| Crystal | Space group | Method | Result |
|---|---|---|---|
| HfTa₃C₄ | Pm3̄m, No. 221 | r²SCAN | dNN(Hf–C) 2.25 Å; dNN(Ta–C) 2.25 Å |
| Mg6SnO8 | Fm-3m | r²SCAN | dNN(Sn–O) 2.04 Å; dNN(Mg–O) 2.13 Å |